Simulation summary

When the (100) surface of Mg2AgAlS4 (I-42m) (14.2 Å film) is calculated with HSE, the surface energy is 0.9 J/m².
When tetragonal Ag-Cu compound AgCu$_{9}$(110) (P4/mmm, tetragonal) (7.3 Å film) is calculated with PET-OMAD-S (machine-learned potential), the surface energy is 1.7 J/m².
We ran HSE on orthorhombic Ba-Sr-Ca compound Ba$_{3}$Sr$_{2}$Ca(100) (Cmmm, orthorhombic) (9.9 Å film) (remark: doubtful: it includes the strain energy of another functional's geometry) and found that its surface energy is 0.3 J/m².
We ran r²SCAN on tetragonal nickel antimonide Ni$_{8}$Sb(001) (I4/mmm, tetragonal) (3.6 Å film) and found that its surface energy is 2.0 J/m².
When rhombohedral strontium iron gold oxide Sr$_{2}$FeAuO$_{6}$(11$\bar{2}$0) (R$\bar{3}$, rhombohedral) (8.4 Å film) is calculated with HSE (remark: not the ground state; doubtful: it includes the strain energy of another functional's geometry), the surface energy is 1.0 J/m².
We ran r²SCAN on tetragonal V-Ag compound V$_{3}$Ag$_{2}$(110) (I4/mmm, tetragonal) (4.2 Å film) and found that its surface energy is 1.7 J/m².
When tetragonal titanium palladium nickel germanide TiPd$_{4}$Ni$_{3}$Ge$_{4}$(001) (P$\bar{4}$2m, tetragonal) (6.4 Å film) is calculated with r²SCAN, the surface energy is 0.9 J/m².
When orthorhombic Hf-Zr-Mn compound Hf$_{3}$Zr$_{2}$Mn(100) (Cmmm, orthorhombic) (7.3 Å film) is calculated with r²SCAN, the surface energy is 1.9 J/m².
We ran HSE on hexagonal Sc$_{2}$NS(11$\bar{2}$0) (P6$_{3}$/mmc, hexagonal) (5.0 Å film) (remark: doubtful: it includes the strain energy of another functional's geometry) and found that its surface energy is 1.7 J/m².
When orthorhombic Co-Pt-Ni compound CoPt$_{5}$Ni$_{6}$(001) (Immm, orthorhombic) (5.6 Å film) is calculated with EAM (force field), the surface energy is 2.5 J/m².
We ran PET-OMat-S (machine-learned potential) on B2 VRu(110) (Pm$\bar{3}$m, cubic) (12.6 Å film) and found that its surface energy is 2.2 J/m².
When the (100) surface of Ti3In (I4/mmm) (8.0 Å film) is calculated with vdW-DF3-opt2 (remark: doubtful: it includes the strain energy of another functional's geometry), the surface energy is 1.9 J/m².
We ran r²SCAN on tetragonal magnesium nickel phosphide MgNi$_{2}$P$_{2}$(100) (I4/mmm, tetragonal) (7.6 Å film) and found that its surface energy is 1.2 J/m².
We ran r²SCAN on the (001) surface of Fe4Co3 (I4/mmm) (9.8 Å film) and found that its surface energy is 2.8 J/m².
When the (100) surface of GeS2 (Fdd2) (11.9 Å film) is calculated with GGA-PBEsol (remark: doubtful: the cells may differ in a second way, such as a distortion that only some of them made, so their differences needn't come from the stated change), the surface energy is 0.4 J/m².
We ran r²SCAN on tetragonal lanthanum palladium germanide La$_{2}$Pd$_{2}$Ge(100) (P4/mbm, tetragonal) (11.3 Å film) and found that its surface energy is 1.0 J/m².
We ran HSE on monoclinic indium tantalum oxide InTaO$_{4}$(001) (C2/m, monoclinic) (13.2 Å film) and found that its surface energy is 1.1 J/m².
When cubic Pd-Au-In compound PdAuIn$_{2}$(110) (Fm$\bar{3}$m, cubic) (7.0 Å film) is calculated with GGA-PBEsol, the surface energy is 0.7 J/m².
We ran r²SCAN on ferroelectric orthorhombic HfO$_{2}$(110) (10.9 Å film) and found that its surface energy is 1.8 J/m².
When trigonal Pt-Ag compound Pt$_{8}$Ag(0001) (P$\bar{3}$1m, trigonal) (13.6 Å film) is calculated with PET-OMAD-S (machine-learned potential), the surface energy is 1.6 J/m².
When orthorhombic Ta-Nb compound TaNb$_{2}$(010) (Cmmm, orthorhombic) (13.9 Å film) is calculated with r²SCAN+SOC, the surface energy is 2.5 J/m².
When monoclinic Y-Cu-In compound Y$_{4}$CuIn(010) (P2$_{1}$/m, monoclinic) (10.4 Å film) is calculated with HSE (remark: doubtful: it includes the strain energy of another functional's geometry), the surface energy is 1.2 J/m².
We ran r²SCAN+SOC on trigonal cesium magnesium thallium chloride CsMgTlCl$_{6}$(11$\bar{2}$0) (P312, trigonal) (13.3 Å film) (remark: doubtful: it includes the strain energy of another functional's geometry) and found that its surface energy is 0.2 J/m².
When monoclinic La$_{2}$NSeF(110) (C2/m, monoclinic) (15.1 Å film) is calculated with PET-MAD-S 1.6 (machine-learned potential), the surface energy is 0.9 J/m².